1. tetragonal LaPt₂B₂C (I4/mmm, tetragonal): r²SCAN electric field gradient (EFG) Vzz at platinum nuclei 21.7 ×10²¹ V/m², EFG asymmetry parameter η at the Pt site 0.00
2. trigonal ZnS (P3m1, trigonal), n-type carriers: HSE06 + SOC largest ratio of power factor to scattering time at room temperature 1.8 ×10¹⁰ W/(m K² s), largest ratio of power factor to scattering time at 600 K 4.8 ×10¹⁰ W/(m K² s), largest ratio of power factor to scattering time at 900 K 8.2 ×10¹⁰ W/(m K² s)
3. trigonal ordered Rb₀.₅K₀.₅AuTe (P3̄m1, trigonal), 197Au nuclear gamma resonance (NGR) spectrum: r2SCAN+rVV10 quadrupole splitting ΔEQ of Au 4.19 mm/s, electric field gradient (EFG) Vzz at gold nuclei 39.5 ×10²¹ V/m², EFG asymmetry parameter η at the Au site 0.00
4. orthorhombic Cu₂MoO₄ (Fddd, orthorhombic), tantalum at the molybdenum position, in the growth environment that most promotes this defect: r2SCAN with HSE06 band edges formation energy for EF in the middle of the band gap 1.00 eV
5. triclinic Au₂Sb₃Xe₂F₁₉ (P1̄, triclinic), 197Au nuclear gamma resonance (NGR) spectrum: r2SCAN+rVV10 quadrupole splitting ΔEQ of Au 2.38 mm/s, electric field gradient (EFG) Vzz at gold nuclei 19.8 ×10²¹ V/m², EFG asymmetry parameter η at the Au site 0.92
6. Sr2CaAu4Ga3 (P-4m2): r²SCAN elastic tensor component C44 15.0 GPa
7. orthorhombic ThIr (Cmcm, orthorhombic), 193Ir nuclear gamma resonance (NGR) spectrum: r²SCAN quadrupole splitting ΔEQ of Ir -4.22 mm/s, electric field gradient (EFG) Vzz at iridium nuclei -25.7 ×10²¹ V/m², EFG asymmetry parameter η at the Ir site 0.64
8. monoclinic Na₄HoNp₃N₈ (C2/m, monoclinic): r²SCAN E_above_hull 0.0 meV atom⁻¹, D(EF) 0.04 per eV per atom, band-structure Sommerfeld coefficient γ_band 1.6 mJ/(mol K²), mass per unit volume 7.74 g/cm3, formation energy per atom including spin-orbit coupling -1.182 eV atom⁻¹
9. monoclinic Tl₂ZnNp₃O₁₂ (C2/m, monoclinic): HSE06 calculated energy band gap 2.34 eV
10. UCu2Si2 (I4/mmm): r²SCAN DOS at the Fermi level 0.44 per eV per atom
11. tetragonal Zn₃BeTe₄ (I4̄2m, tetragonal), n-type carriers: HSE06 + SOC largest ratio of power factor to scattering time at room temperature 22 ×10¹⁰ W/(m K² s), largest ratio of power factor to scattering time at 600 K 76 ×10¹⁰ W/(m K² s), largest ratio of power factor to scattering time at 900 K 130 ×10¹⁰ W/(m K² s)
12. orthorhombic CaAuGe₂ (Cmcm, orthorhombic): r²SCAN magnitude of the Au quadrupole coupling constant 176 MHz, highest zero-field quadrupole resonance frequency of the Au nuclei 88.2 MHz
13. orthorhombic CuScHfSe₄ (Imma, orthorhombic), niobium at the hafnium position: HSE06 (+1/0) defect level above the top of the valence band 0.03 eV, (+1/0) defect level below the bottom of the conduction band 0.56 eV, (0/-1) defect level above the top of the valence band 0.55 eV, (0/-1) defect level below the bottom of the conduction band 0.03 eV
14. tetragonal RbNbO₃ (P4mm, tetragonal), titanium at the niobium position, in the growth environment that most promotes this defect: r2SCAN with HSE06 band edges formation energy for EF in the middle of the band gap 0.43 eV
15. orthorhombic Sc₃Pt₂Zn₉ (Immm, orthorhombic): r²SCAN electric field gradient (EFG) Vzz at platinum nuclei -16.2 ×10²¹ V/m², EFG asymmetry parameter η at the Pt site 0.83
16. orthorhombic IrSbS (Pca2₁, orthorhombic): r²SCAN (remark: signs depend on the cell's orientation) purely electronic Pockels coefficient r33 0.03 pm/V
17. Ba2CoZn4 (I4/mmm): r2SCAN + SOC Co orbital magnetic moment (spin quantization axis along [110]) 0.068 μ_B, Co orbital magnetic moment (spin quantization axis along c) 0.054 μ_B
18. monoclinic Cs₃AuCl (P2₁/m, monoclinic): r2SCAN+rVV10 volume 54.1 Å^3/atom
19. trigonal AcAuAsH (P3m1, trigonal), 197Au nuclear gamma resonance (NGR) spectrum: r²SCAN quadrupole splitting ΔEQ of Au -0.91 mm/s, electric field gradient (EFG) Vzz at gold nuclei -8.61 ×10²¹ V/m², EFG asymmetry parameter η at the Au site 0.00
20. Y(0001)–1L-SnS interface: r2SCAN+rVV10 (remark: the sheet didn't stay whole) interlayer spacing at the contact 1.981 Å
21. orthorhombic ordered Zr₀.₅Ti₀.₅O₂ (P2₁2₁2, orthorhombic): r²SCAN conduction-band polaron mass 22 m₀
22. tetragonal Y₂MgPt₂ (P4/mbm, tetragonal): r²SCAN electric field gradient (EFG) Vzz at platinum nuclei 15.7 ×10²¹ V/m², EFG asymmetry parameter η at the Pt site 0.25
23. rhombohedral ordered In₀.₅Al₀.₅Sb (R3m, rhombohedral), antimony on the indium site: DD-RSH-CAM (+1/0) defect level above the top of the valence band 0.74 eV, (+1/0) defect level below the bottom of the conduction band 0.49 eV
24. InS (P63/mmc): r2SCAN + SOC thermoelectric power of the undoped crystal parallel to the a axis at 600 K -916 uV/K, thermoelectric power of the undoped crystal parallel to the c axis at 600 K 11 uV/K, thermoelectric power of the undoped crystal parallel to the c axis at 900 K 13 uV/K